Simulation summary

According to r2SCAN+D3(BJ), a free-standing 2D crystal of ReSeTe has an electron affinity of 3.81 eV.
At the MS1 level, La2AuP2O(110) surface (space group C2/m) (11.9 Å thick) shows an electron affinity of 2.30 eV.